First-principles data

NiFeF6 (R-3)
functional: rMS-RPBEl
magnetic moment per atom: 0.25 μ_B/atom

MnTe (Cmc21), +1.2% biaxial strain in the (100) plane
functional: r²SCAN
magnetic moment per atom: 0.00 μ_B/atom

ScRhCoCd (Imm2)
functional: HSE12s
magnetic moment per atom: 0.39 μ_B/atom

CrTiZr2Hf4N4 (Imm2)
functional: PBEsol+SOC
magnetic moment per atom: 0.09 μ_B/atom

NiPt5 (Amm2)
functional: HSE06
magnetic moment per atom: 0.58 μ_B/atom

TlMoOCl4 (C2), +1.5% biaxial strain in the (100) plane, other dimensions held
functional: r²SCAN+rVV10
magnetic moment per atom: 0.14 μ_B/atom

VMoTaO6 (P42nm)
functional: r²SCAN
remark: not the ground state
magnetic moment per atom: 0.44 μ_B/atom

omega-Fe (P6/mmm)
functional: HSE03
magnetic moment per atom: 3.04 μ_B/atom
measured: Fe (Im-3m): saturation moment per atom 2.22 μB (from saturation magnetisation)

Bi2Mn2Ba (I4/mmm), at 2 GPa
functional: optB88-vdW
magnetic moment per atom: 0.00 μ_B/atom

Mo3ZrS5Te3 (P3m1)
functional: LDA
magnetic moment per atom: 0.00 μ_B/atom

BaCaFe (P21/m)
functional: r²SCAN
magnetic moment per atom: 0.76 μ_B/atom

Rh2FeNb3 (P4/mmm)
functional: r²SCAN
magnetic moment per atom: 0.29 μ_B/atom

Fe2CaI6 (C2/m), on the lattice of PbFe2I6
functional: HSE06
magnetic moment per atom: 0.89 μ_B/atom

Co2CaO6 (P-31m), +2.25% uniaxial strain along [11-20], other dimensions held
functional: r²SCAN
magnetic moment per atom: 0.44 μ_B/atom

VSeBr (P21/m)
functional: HSE06+D3
magnetic moment per atom: 0.67 μ_B/atom

CoBa2I6 (C2/m)
functional: r²SCAN
magnetic moment per atom: 0.33 μ_B/atom

Pd5Co (P-62m)
functional: LDA
magnetic moment per atom: 0.61 μ_B/atom

Mn3Ta2Si (R-3m)
functional: PBEsol
magnetic moment per atom: 0.46 μ_B/atom

CrTa3 (P4/mmm), on the lattice of Ta3W
functional: PBEsol
magnetic moment per atom: 0.00 μ_B/atom

CrSrF6 (R-3m)
functional: r²SCAN
magnetic moment per atom: 0.25 μ_B/atom

L10 NiFe (P4/mmm), +3% uniaxial strain along [100]
functional: PBEsol
magnetic moment per atom: 1.62 μ_B/atom
measured: unstrained Fe0.5Ni0.5 (alloy, Fm-3m): saturation moment per atom 1.56 μB (single crystal, 300 K, disordered, volume magnetization)

AlTiCo10 (Imm2)
functional: r²SCAN
remark: doubtful
magnetic moment per atom: 1.25 μ_B/atom

Pt2Mn (Immm)
functional: HSE12s
remark: not the ground state
magnetic moment per atom: 1.62 μ_B/atom

TiWS2Te2 (P-6m2), +1% uniaxial strain along [11-20]
functional: LDA
magnetic moment per atom: 0.03 μ_B/atom